monoclinic HfO<sub>2</sub>, N–H complex (N<sub>i</sub>–H<sub>i</sub>), overall spin moment 0 μB when the defect charge is +2, 1 μB when it is +1, metastable arrangement when it is +1 by r²SCAN (remark: one charge is never the lowest (negative U); this method missed its lab check) → trap level E<sub>t</sub> − E<sub>v</sub> (2+/+) 1.41 eV, trap depth E<sub>c</sub> − E<sub>t</sub> (2+/+) 3.17 eV
4H-SiC, Pt interstitial (Pt<sub>i</sub>), net magnetization 1 μB (q = -1), 0 μB (q = -2) by HSE → trap level E<sub>t</sub> − E<sub>v</sub> (−/2−) 3.00 eV, trap depth E<sub>c</sub> − E<sub>t</sub> (−/2−) 0.14 eV